Calculated properties

## Nb3In (Pm-3n)
GGA-PBEsol results
DOS within ~0.4 eV of E_F: 1.327 states/eV per atom

## PdTeSe (P-3m1), 2/2 superlattice
HSEsol results
DOS within ~0.4 eV of E_F: 0.346 states/eV per atom

## MoNi3 (P4/mmm)
OFR2 results
DOS within ~0.4 eV of E_F: 1.357 states/eV per atom

## D022 TiAl3 (I4/mmm)
HSE06 hybrid DFT results
DOS within ~0.4 eV of E_F: 0.340 states/eV per atom

## TiAuGeSi (P4/nmm)
WC results
DOS within ~0.4 eV of E_F: 0.514 states/eV per atom

## AgPtB (P-6m2), 2/2 superlattice
HISS results
DOS within ~0.4 eV of E_F: 0.198 states/eV per atom

## CuAl5 (P4/mmm)
SCAN results
DOS within ~0.4 eV of E_F: 0.351 states/eV per atom

## Pd3Pt3Cu4 (P2/c), 2 + 2 superlattice
GGA-PBEsol results
DOS within ~0.4 eV of E_F: 0.839 states/eV per atom
G_H: 73.79 GPa
E_VRH: 198.6 GPa
isotropic Poisson ratio (VRH): 0.345
longitudinal wave speed c_L in a polycrystal: 4.695 km s⁻¹
transverse acoustic velocity v_T in polycrystalline form: 2.281 km s⁻¹

## Cu3Ag3In2 (R-3m), 1/1 superlattice
SG4 results
DOS within ~0.4 eV of E_F: 0.302 states/eV per atom

## Nb2S (P4/nmm)
HSE06+D3(BJ) results
DOS within ~0.4 eV of E_F: 0.420 states/eV per atom

## La2AlFeO6 (Fm-3m), 1/1 superlattice
vdW-DF2 results
DOS within ~0.4 eV of E_F: 0.372 states/eV per atom
spin polarization P close to the Fermi level: -92.82 %
highest spin magnetic moment among all atomic sites: 0.844 μB

## BaZrAs2 (P63/mmc)
GGA-PBEsol results
DOS within ~0.4 eV of E_F: 0.233 states/eV per atom

## PdZnO2 (R-3m)
DFT-LDA results
DOS within ~0.4 eV of E_F: 0.629 states/eV per atom

## VZnGa2 (I-4m2)
vdW-DF results
DOS within ~0.4 eV of E_F: 0.550 states/eV per atom

## Zr4Pt4SiGe3 (Pm)
DFT-LDA results
DOS within ~0.4 eV of E_F: 0.297 states/eV per atom

## HfTaS2Se2 (Cm)
vdW-DF3-opt1 results
DOS within ~0.4 eV of E_F: 0.382 states/eV per atom

## LaRuIrAsSi (P4mm), 1/1 superlattice
r²SCAN+rVV10 results
DOS within ~0.4 eV of E_F: 0.433 states/eV per atom

## W2B3 (Cmcm)
WC results
DOS within ~0.4 eV of E_F: 0.389 states/eV per atom

## MoIr2Ga (P4/mmm)
GGA-PBEsol results
DOS within ~0.4 eV of E_F: 0.429 states/eV per atom

## 3R-NbS2 (R3m)
BEEF-vdW results
DOS within ~0.4 eV of E_F: 0.709 states/eV per atom

## Ta2Co (I4/mcm)
r²SCAN+rVV10 results
DOS within ~0.4 eV of E_F: 0.871 states/eV per atom

## CaMgLa2Ga8 (P-4m2), 2/2 superlattice
HSE06 hybrid DFT results
DOS within ~0.4 eV of E_F: 0.440 states/eV per atom

## Y2CuInC (P4/mmm)
MVS results
DOS within ~0.4 eV of E_F: 0.636 states/eV per atom

## CrMoB (P4/nbm), 2/2 superlattice
r2SCAN meta-GGA results
DOS within ~0.4 eV of E_F: 0.709 states/eV per atom

## CsCl-type VFe
TM results
DOS within ~0.4 eV of E_F: 1.154 states/eV per atom
spin polarization P close to the Fermi level: 53.98 %
highest spin magnetic moment among all atomic sites: 1.081 μB
experiment: ordered moment 1.14 μB (CsCl type, ordered, for Fe, approximate, derived from sublattice moments of 80% ordered sample)

## HfNbSi2C4 (Pm), 1/1 superlattice
optB86b-vdW results
DOS within ~0.4 eV of E_F: 0.287 states/eV per atom

## Pt2In3 (P-3m1)
v2-sregTM results
DOS within ~0.4 eV of E_F: 0.251 states/eV per atom

## CaMnAsH (P4/nmm)
GGA-PBEsol results
DOS within ~0.4 eV of E_F: 0.401 states/eV per atom
spin polarization P close to the Fermi level: -25.72 %
highest spin magnetic moment among all atomic sites: 1.777 μB

## Zr2Ir3Ni3 (Pmmm)
GGA-PBEsol results
DOS within ~0.4 eV of E_F: 0.801 states/eV per atom

## Pt3Al (Pm-3m)
DFT-LDA results
DOS within ~0.4 eV of E_F: 0.600 states/eV per atom

## Sb3Te2 (R-3m)
SCAN+rVV10 results
DOS within ~0.4 eV of E_F: 0.502 states/eV per atom

## NbMnFe (Imma)
DFT-LDA results
DOS within ~0.4 eV of E_F: 1.427 states/eV per atom